Calculated properties

Formula & Space group & System & Method & Remark & Result \\
\hline
diamond cubic Si & Fd-3m & Sb on Si's site next to Se on Si's site, in its lowest form at each charge & DFT-r2SCAN & the pair may not be bound & lowest principal elastic dipole moment at charge +2 and EF = Ev (positive sign: defect expands the lattice) 8.9 eV; P2 (principal elastic dipole components ordered P1 ≤ P2 ≤ P3, positive = expansive), q = +2, EF = E_VBM 8.9 eV; maximum eigenvalue of the elastic dipole tensor Pij for q = +2 and EF = E_VBM (positive = expansive) 15.8 eV \\
alpha-quartz SiO2 & - & Al-F pair (Al_{Si}–F_{i}), in its lowest form at each charge & HSEsol & the supercell may bias an open shell's anisotropy; not checked against measurements & lowest principal elastic dipole moment at charge -1 and EF = Ev (positive sign: defect expands the lattice) 4.5 eV; P2 (principal elastic dipole components ordered P1 ≤ P2 ≤ P3, positive = expansive), q = -1, EF = E_VBM 7.8 eV; maximum eigenvalue of the elastic dipole tensor Pij for q = -1 and EF = E_VBM (positive = expansive) 10.3 eV \\
4H-SiC & P63mc, #186 & Si-N pair (Si_{C}–N_{i}), in its lowest form at each charge & DD-r2SCAN & the pair may not be bound; not checked against measurements & lowest principal elastic dipole moment at charge -1 and EF = Ev (positive sign: defect expands the lattice) 30.7 eV; P2 (principal elastic dipole components ordered P1 ≤ P2 ≤ P3, positive = expansive), q = -1, EF = E_VBM 34.2 eV; maximum eigenvalue of the elastic dipole tensor Pij for q = -1 and EF = E_VBM (positive = expansive) 49.7 eV \\
cubic diamond (C) & - & Be-Ge pair (Be_{C}–Ge_{C}), in its lowest form at each charge & DFT-r2SCAN & - & algebraically smallest eigenvalue of Pij, the elastic dipole tensor, in the 0 charge state (positive if the crystal expands) 8.0 eV; median of the three elastic dipole tensor eigenvalues for the defect with charge 0 (positive when the crystal tends to expand) 43.7 eV; maximum eigenvalue of the elastic dipole tensor Pij for q = 0 (positive = expansive) 43.7 eV \\
ferroelectric orthorhombic HfO2 & - & Sc-Si pair (Sc_{Hf}–Si_{Hf}), in its lowest form at each charge & DD-r2SCAN & the supercell may bias an open shell's anisotropy; not checked against measurements & lowest principal elastic dipole moment at charge -2 and EF = Ev (positive sign: defect expands the lattice) 3.1 eV; P2 (principal elastic dipole components ordered P1 ≤ P2 ≤ P3, positive = expansive), q = -2, EF = E_VBM 7.6 eV; maximum eigenvalue of the elastic dipole tensor Pij for q = -2 and EF = E_VBM (positive = expansive) 11.1 eV \\
fluorite CaF2 & - & O-vacancy pair (O_{F}–V_{F}), in its lowest form at each charge & DFT-r2SCAN & the supercell may bias an open shell's anisotropy; not checked against measurements & lowest principal elastic dipole moment at charge -1 and EF = Ev (positive sign: defect expands the lattice) 2.8 eV; P2 (principal elastic dipole components ordered P1 ≤ P2 ≤ P3, positive = expansive), q = -1, EF = E_VBM 3.3 eV; maximum eigenvalue of the elastic dipole tensor Pij for q = -1 and EF = E_VBM (positive = expansive) 3.7 eV \\
sinoite (Si2N2O) & - & Al-B pair (Al_{Si}–B_{Si}), in its lowest form at each charge & DFT-HSE06 & the supercell may bias an open shell's anisotropy; not checked against measurements & lowest principal elastic dipole moment at charge +1 and EF = Ev (positive sign: defect expands the lattice) -8.2 eV; P2 (principal elastic dipole components ordered P1 ≤ P2 ≤ P3, positive = expansive), q = +1, EF = E_VBM -5.2 eV; maximum eigenvalue of the elastic dipole tensor Pij for q = +1 and EF = E_VBM (positive = expansive) 0.7 eV \\
zinc-blende ZnS & F-43m & Al on Zn's site next to Al on Zn's site, in its lowest form at each charge & DD-r2SCAN & not checked against measurements & algebraically smallest eigenvalue of Pij, the elastic dipole tensor, in the 0 charge state (positive if the crystal expands) -1.5 eV; median of the three elastic dipole tensor eigenvalues for the defect with charge 0 (positive when the crystal tends to expand) 1.1 eV; maximum eigenvalue of the elastic dipole tensor Pij for q = 0 (positive = expansive) 1.6 eV \\
α-Al2O3 & R-3c, #167 & Re at the Al position (Re_{Al}), in its lowest form at each charge & DFT-r2SCAN & the supercell may bias an open shell's anisotropy; not checked against measurements & lowest principal elastic dipole moment at charge +1 and EF = Ev (positive sign: defect expands the lattice) 10.7 eV; P2 (principal elastic dipole components ordered P1 ≤ P2 ≤ P3, positive = expansive), q = +1, EF = E_VBM 10.7 eV; maximum eigenvalue of the elastic dipole tensor Pij for q = +1 and EF = E_VBM (positive = expansive) 17.5 eV \\
BN & F-43m, #216 & interstitial In (In_{i}), in the lowest form on its migration path & DFT-PBEsol & not checked against measurements & lowest principal elastic dipole moment at charge +1 and EF = Ev (positive sign: defect expands the lattice) 49.0 eV; P2 (principal elastic dipole components ordered P1 ≤ P2 ≤ P3, positive = expansive), q = +1, EF = E_VBM 56.2 eV; maximum eigenvalue of the elastic dipole tensor Pij for q = +1 and EF = E_VBM (positive = expansive) 85.0 eV \\
cubic Y2O3 & Ia-3, #206 & Fe-vacancy pair (Fe_{Y}–V_{Y}), in the lowest form on its migration path & DFT-HSE06 & a rival form or path lies close; the supercell may bias an open shell's anisotropy; not checked against measurements & lowest principal elastic dipole moment at charge -3 and EF = Ev (positive sign: defect expands the lattice) -1.0 eV; P2 (principal elastic dipole components ordered P1 ≤ P2 ≤ P3, positive = expansive), q = -3, EF = E_VBM 3.6 eV; maximum eigenvalue of the elastic dipole tensor Pij for q = -3 and EF = E_VBM (positive = expansive) 12.6 eV \\
rhombohedral AlLaO3 & R-3c, #167 & Fe at the Al position (Fe_{Al}), in its lowest form at each charge & DFT-r2SCAN & rough, as the host's stress is far from linear; the spin is unsure; the supercell may bias an open shell's anisotropy; not checked against measurements & lowest principal elastic dipole moment at charge +1 and EF = Ev (positive sign: defect expands the lattice) -1.2 eV; P2 (principal elastic dipole components ordered P1 ≤ P2 ≤ P3, positive = expansive), q = +1, EF = E_VBM 0.4 eV; maximum eigenvalue of the elastic dipole tensor Pij for q = +1 and EF = E_VBM (positive = expansive) 1.0 eV \\
wurtzite GaN & P63mc, #186 & P-Ga pair (P_{N}–Ga_{i}), in its lowest form at each charge & DFT-r2SCAN & not checked against measurements & lowest principal elastic dipole moment at charge +1 and EF = Ev (positive sign: defect expands the lattice) 29.0 eV; P2 (principal elastic dipole components ordered P1 ≤ P2 ≤ P3, positive = expansive), q = +1, EF = E_VBM 38.5 eV; maximum eigenvalue of the elastic dipole tensor Pij for q = +1 and EF = E_VBM (positive = expansive) 53.7 eV \\
zincite (ZnO) & - & interstitial Pt (Pt_{i}), in the lowest form on its migration path & DFT-r2SCAN & a rival form or path lies close; not checked against measurements & algebraically smallest eigenvalue of Pij, the elastic dipole tensor, in the 0 charge state (positive if the crystal expands) 13.9 eV; median of the three elastic dipole tensor eigenvalues for the defect with charge 0 (positive when the crystal tends to expand) 19.1 eV; maximum eigenvalue of the elastic dipole tensor Pij for q = 0 (positive = expansive) 21.5 eV \\
ordered Hf0.5Zr0.5O2 & Pc, #7 & C-C pair (C_{O}–C_{O}), an ordered alloy, in its lowest form at each charge & DFT-r2SCAN & not checked against measurements & lowest principal elastic dipole moment at charge -2 and EF = Ev (positive sign: defect expands the lattice) -0.4 eV; P2 (principal elastic dipole components ordered P1 ≤ P2 ≤ P3, positive = expansive), q = -2, EF = E_VBM 8.5 eV; maximum eigenvalue of the elastic dipole tensor Pij for q = -2 and EF = E_VBM (positive = expansive) 19.9 eV \\
β-Ga2O3 & C2/m & Ca on Ga's site next to Zn on Ga's site, in its lowest form at each charge & DFT-HSE06 & the pair may not be bound; not checked against measurements & lowest principal elastic dipole moment at charge -2 and EF = Ev (positive sign: defect expands the lattice) 17.2 eV; P2 (principal elastic dipole components ordered P1 ≤ P2 ≤ P3, positive = expansive), q = -2, EF = E_VBM 18.3 eV; maximum eigenvalue of the elastic dipole tensor Pij for q = -2 and EF = E_VBM (positive = expansive) 20.7 eV \\